(100) Cs2HfCl4Br2 surface (C2/m), 6.4 Å thick film by HISS+SOC → calculated energy gap 5.53 eV
ordered Si0.75Ge0.25C (Cm) by HSE06 → V/N 10.7 Å3/atom
LaPd5Ag2 (C2/m) by PBEsol → D(E) averaged from about 0.4 eV below to about 0.4 eV above E_F 0.403 states/eV per atom
(11-20) ordered Cd0.25Zn0.75Te surface (R3m), 8.7 Å thick film by HSE06 → ⟨d_NN⟩ 2.638 Å, film thickness (nucleus to nucleus) 7.517 Å, minimum distance between any two atoms 2.600 Å
(11-20) SrCoGe2 surface (R-3m), 6.0 Å thick film by PBEsol → surface energy 1.04 J/m^2
fluorite-type PtSn2, scandium substituting for tin (Sc_Sn), sublattice concentration 1/16 by PBEsol → D(E) averaged from about 0.4 eV below to about 0.4 eV above E_F 0.360 states/eV per atom
Cd3Ga2GeO8 (Cm), neutral cadmium vacancy (V_Cd) (site 3 of 3), 28-atom supercell, referenced to the pure elements by LDA (remark: doubtful: it includes the strain energy of another functional's geometry) → E_f 5.92 eV
infinite-layer SrCuO2 (P4/mmm), iron substituting for copper (Fe_Cu), sublattice concentration 1/8 by r2SCAN+rVV10 → spin polarisation in the vicinity of the Fermi level 35.17 %, total spin moment m_s of the cell 2.911 μ_B, largest local magnetic moment (spin contribution) 2.918 μ_B
SrPdAuAs2 (P4/nmm) by PBEsol (remark: without LO-TO splitting) → maximum zone-center phonon frequency (no LO-TO splitting) 223 cm-1
BiNbO4 (P-1) by r2SCAN+D3(BJ)-ATM → E_form -2.32 eV atom⁻¹
(010) La2ZnSi surface (P2_1/m), 6.2 Å thick film by PBEsol → electron work function 2.99 eV
(0001) HoH3O3 surface (P6_3/m), 3.5 Å thick film by PET-OMat-S (machine-learned potential) → surface energy 0.16 J/m^2
Cd2ZnTe3 (Pm), iodine substituting for tellurium (I_Te) (site 5 of 6), sublattice concentration 1/12 by r²SCAN → unit-cell edge length a 7.971 Å, unit-cell edge length b 4.568 Å, c 11.13 Å, average distance from the impurity site to the 4 nearest atoms 3.013 Å, atomic volume change ΔΩ/Ω_0 2.639 %
(010) Ag2AuGaF6 surface (C2/m), 17.1 Å thick film by HISS → ionization potential 7.99 eV
MgYNi2Ga2 (P-3m1), (10-10) surface, 10.8 Å film by vdW-DF2 → D(E) averaged from about 0.2 eV below to about 0.2 eV above E_F 0.690 states/eV per atom
ordered In0.875Al0.125P (Fmm2) by PBEsol → calculated max. energy gap near E_F 0.849 eV, calculated energy gap between occupied and unoccupied states 0.849 eV